zero-bias MIM junction of FE Hf$_{0.5}$Zr$_{0.5}$O$_{2}$(111) (Pca2_1) with Ru(0001) on both sides, 6 cation planes thick, ordered alloy, hcp Ru strained to fit the film, abrupt single-domain model, polarization counted from cubic fluorite, with 1/2 O removed and 1/2 N added for each outermost cation at its top interface, polarized toward the top interface, at the interface that the polarization points toward
functional: r²SCAN+rVV10
remark: not checked against measurements
number of contacts per unit area between film Zr and electrode Ru atoms: 19.9 per nm²
smallest interatomic separation between film-side Zr and electrode-side Ru: 2.67 Å
avg. contact length, film Zr to electrode Ru: 3.32 Å
number of contacts per unit area between film Hf and electrode Ru atoms: 17.7 per nm²
smallest interatomic separation between film-side Hf and electrode-side Ru: 2.79 Å
avg. contact length, film Hf to electrode Ru: 3.23 Å